DFT results

Formula & Space group & Method & Average net Bader charge per Cs atom [e] & Average net Bader charge per Na atom [e] & Average net Bader charge per Pt atom [e] & Average net Bader charge per Bi atom [e] \\
\hline
CsNaPtBi2 & Cmcm, No. 63 & r2SCAN+rVV10 & 0.67 & 0.83 & -0.88 & -0.31 \\